Calculated properties

formula, theory, remark, result
Cu(111)/WC-ended W₂C(110) (ζ-Fe2N structure) stack, r2SCAN+rVV10, -, ideal work of separation 3.49 J/m²; metal–substrate work of adhesion W_a (not exceeding 2σ_metal) 3.49 J/m²; Young–Dupré contact angle 28.1 °; equilibrium interface separation d_eq 1.45 Å
Pnma GeS(100) on P21/c Ba3As14(001), r2SCAN+rVV10, -, ideal work of separation 0.204 J/m²; shortest interatomic distance across the interface 3.38 Å; interface dipole 0.234 eV
P4/nmm Ta2Se(001) on I4/mmm TaNi2(001), r2SCAN+rVV10, -, ideal work of separation 1.41 J/m²; shortest interatomic distance across the interface 2.21 Å; contact potential V_c -1.21 eV
"PdSe(001)/GaAs(100) interface, lattice match 2", r2SCAN+rVV10, -, ideal work of separation 1.25 J/m²; shortest interatomic distance across the interface 2.36 Å; interface dipole 0.410 eV
Bi₂In₄S₉(001)/CeO₂(110) interface, r2SCAN+rVV10, -, ideal work of separation 1.16 J/m²; shortest interatomic distance across the interface 2.30 Å; interface dipole 1.89 eV
P63/mmc BaAgSb(10-10) on Fm-3m MgO(100), r2SCAN+rVV10, -, ideal work of separation 0.385 J/m²; shortest interatomic distance across the interface 2.42 Å; interface dipole 0.447 eV
PtO₂(100)/Ga₂AsP(112) [zincblende (110)] interface, r2SCAN+rVV10, -, ideal work of separation 2.59 J/m²; shortest interatomic distance across the interface 1.83 Å; interface dipole 2.07 eV
tetragonal BaTiO₃(100)/Rb₂HgO₂(001) interface, r2SCAN+rVV10, -, ideal work of separation 1.71 J/m²; shortest interatomic distance across the interface 2.10 Å; interface dipole 4.63 eV
Cu₆Sn₅(100)/TmAu(110) interface, r2SCAN+rVV10, -, ideal work of separation 2.16 J/m²; shortest interatomic distance across the interface 2.68 Å; contact potential V_c 0.870 eV
P63/mmc BN(0001) on I4/mmm Ba2ZrS4(101), r2SCAN+rVV10, -, ideal work of separation 0.321 J/m²; shortest interatomic distance across the interface 3.07 Å; interface dipole -0.240 eV
"Ti₂O(0001)/NdGa₂(101̄1) interface, lattice match 2", r2SCAN+rVV10, -, ideal work of separation 2.90 J/m²; shortest interatomic distance across the interface 2.56 Å; contact potential V_c 0.656 eV
ThTe(111)/TiO₂(101) [P4₂/mnm] interface, r2SCAN+rVV10, this method failed a lab check: work of separation, ideal work of separation 2.75 J/m²
R-3m NaYS2(10-14) on Pm-3m SrTiO3(100), r2SCAN+rVV10, -, ideal work of separation 1.76 J/m²; shortest interatomic distance across the interface 2.40 Å; interface dipole 0.293 eV
Pm-3m LaSn3(100) on I4/mmm Ba3In2O6(001), r2SCAN+rVV10, this method failed a lab check: work of separation, ideal work of separation 1.10 J/m²
PaAs(100)/PaAs₂(001) interface, r2SCAN+rVV10, -, ideal work of separation 2.08 J/m²; shortest interatomic distance across the interface 2.81 Å; contact potential V_c -1.23 eV
Sc₅Ge₃(0001)/rhombohedral InSe(0001) interface, r2SCAN+rVV10, this method failed a lab check: work of separation, ideal work of separation 1.90 J/m²
Fm-3m TiC(100) on P212121 BeO2H2(011), r2SCAN+rVV10, this method failed a lab check: work of separation, ideal work of separation 0.598 J/m²
ZrAl₃(001)/cubic TaN(100) interface, r2SCAN+rVV10, -, ideal work of separation 2.35 J/m²; shortest interatomic distance across the interface 2.08 Å; contact potential V_c 1.17 eV
LiF(100)/Cu₂ZnSnS₄(100) interface, r2SCAN+rVV10, -, ideal work of separation 0.149 J/m²
WSe₂(0001)/Bi₂Te₃(0001) interface, r2SCAN+rVV10, -, ideal work of separation 0.262 J/m²; shortest interatomic distance across the interface 3.64 Å; interface dipole 0.00246 eV
Cu₃Au(111)/Ta₂C(011̄2) (anti-CdI2 structure) stack, r2SCAN+rVV10, -, ideal work of separation 3.60 J/m²; metal–substrate work of adhesion W_a (not exceeding 2σ_metal) 3.26 J/m²; Young–Dupré contact angle 0 °; equilibrium interface separation d_eq 1.79 Å
AgAlTe₂(101)/HfS₂(0001) interface, r2SCAN+rVV10, -, ideal work of separation 0.187 J/m²; shortest interatomic distance across the interface 3.50 Å; interface dipole -0.121 eV
C2/m As2Te3(201) on I-42d CuAlS2(110), r2SCAN+rVV10, -, ideal work of separation 0.299 J/m²; shortest interatomic distance across the interface 2.68 Å; interface dipole -0.919 eV
Rh(001)/KCl(001) (rock salt structure) stack, r2SCAN+rVV10, this method failed a lab check: a work of adhesion's change between two substrates, ideal work of separation 0.590 J/m²; metal–substrate work of adhesion W_a (not exceeding 2σ_metal) 0.594 J/m²; Young–Dupré contact angle 144 °
"Pd(110)/SrTiO₃(110) interface, lattice match 2", r2SCAN+rVV10, this method failed a lab check: work of separation, ideal work of separation 1.42 J/m²
Ir(100)/KN₃(001) interface, r2SCAN+rVV10, this method failed a lab check: work of separation, ideal work of separation 1.34 J/m²
Pa-3 PtAs2(100) on P63/mmc InGaO3(11-20), r2SCAN+rVV10, -, ideal work of separation 1.28 J/m²; shortest interatomic distance across the interface 1.79 Å; interface dipole 1.23 eV
YbHg(110)/AlNbO₄(110) interface, r2SCAN+rVV10, this method failed a lab check: work of separation, ideal work of separation 1.65 J/m²
"Pt(111)/Cu₂GeTe₃(010) interface, lattice match 4", r2SCAN+rVV10, -, ideal work of separation 2.01 J/m²; shortest interatomic distance across the interface 2.52 Å; contact potential V_c 1.12 eV
AgBr(100)/cubic GeTe(100) interface, r2SCAN+rVV10, -, ideal work of separation 0.727 J/m²; shortest interatomic distance across the interface 2.84 Å; interface dipole 0.700 eV
MgTe₂(100)/cubic GaN(100) interface, r2SCAN+rVV10, -, ideal work of separation 2.07 J/m²; shortest interatomic distance across the interface 1.96 Å; interface dipole -1.76 eV
LaGa₂(101̄2)/BaNb₇O₉(001) interface, r2SCAN+rVV10, -, ideal work of separation 2.03 J/m²; shortest interatomic distance across the interface 2.47 Å; contact potential V_c -0.341 eV